First-principles data

Au2MnIn (P2/m)
functional: r2SCAN
shortest Au–Mn distance: 2.77 angstrom
shortest Au–In distance: 2.92 angstrom

Sc4Bi3Sb (P2/c)
functional: r2SCAN+rVV10
shortest Sc–Sb distance: 2.95 angstrom
shortest Sc–Bi distance: 2.97 angstrom

Bi5Ga2Sr4 (P2/m)
functional: r2SCAN+rVV10
d_NN(Ga–Ga): 2.42 angstrom
shortest Ga–Bi distance: 2.76 angstrom
d_NN(Bi–Bi): 3.34 angstrom
shortest Sr–Bi distance: 3.46 angstrom

Ag4Ga8La (I4/mmm)
functional: r2SCAN
d_NN(Ga–Ga): 2.64 angstrom
shortest Ag–Ga distance: 2.72 angstrom
shortest La–Ga distance: 3.26 angstrom

Al2O12PbSe4 (P1)
functional: r2SCAN
shortest Se–O distance: 1.68 angstrom
shortest Al–O distance: 1.87 angstrom
shortest Pb–O distance: 2.53 angstrom

F8GdLaLi2 (I-4)
functional: r2SCAN
shortest Li–F distance: 1.89 angstrom
shortest Gd–F distance: 2.29 angstrom
shortest La–F distance: 2.39 angstrom

Mo3Ti3V2 (Immm)
functional: r2SCAN
shortest V–Mo distance: 2.43 angstrom
shortest Ti–Mo distance: 2.63 angstrom

Br12CuPb5 (C2/m)
functional: r2SCAN+U+rVV10
shortest Cu–Br distance: 2.49 angstrom
shortest Pb–Br distance: 2.93 angstrom

cubic perovskite AgF3Zn
functional: r2SCAN
shortest Zn–F distance: 1.99 angstrom
shortest Ag–F distance: 2.82 angstrom

Y4Co (Fdd2)
functional: r2SCAN
shortest Y–Co distance: 2.62 angstrom

MoNb4Ru (P4/mmm)
functional: r2SCAN
shortest Nb–Ru distance: 2.76 angstrom
shortest Nb–Mo distance: 2.77 angstrom

EuCr2(P2O7)2 (P-1)
functional: r2SCAN+U
shortest P–O distance: 1.49 angstrom
shortest Cr–O distance: 1.95 angstrom
shortest Eu–O distance: 2.47 angstrom

Ba3CuRh (P21/m)
functional: r2SCAN
shortest Rh–Cu distance: 2.51 angstrom
shortest Ba–Rh distance: 3.02 angstrom
shortest Ba–Cu distance: 3.21 angstrom

La2Ni2Zn (P4/mbm)
functional: r2SCAN
d_NN(Ni–Ni): 2.47 angstrom
shortest La–Ni distance: 2.85 angstrom
shortest Ni–Zn distance: 2.95 angstrom

RuTaTiW (P4mm)
functional: r2SCAN
shortest Ti–Ru distance: 2.72 angstrom
shortest Ta–Ru distance: 2.73 angstrom
shortest Ti–W distance: 2.73 angstrom

C4H10N2O (P21/c)
functional: r2SCAN+rVV10
shortest H–N distance: 1.01 angstrom
shortest C–H distance: 1.09 angstrom
shortest C–O distance: 1.26 angstrom